DFT results

regular Si-Si bond with added H and OH near the interface of SiO2 on Si(001) (model 3), located in Si, interface 1 at a distance of 1.6 Å by r²SCAN (remark: one site in one model; its depth differs with its charge; this method missed its lab check) => Si–H interatomic distance, q = 0 1.487 Å, harmonic Si-H stretching-mode wavenumber (q = 0) 2140 1/cm, anharmonic ν̃(Si–H) stretch, charge state 0 2055 1/cm, harmonic Si-D stretch wavenumber at charge state 0 1540 1/cm, anharmonic ν(Si-D), q = 0 1496 1/cm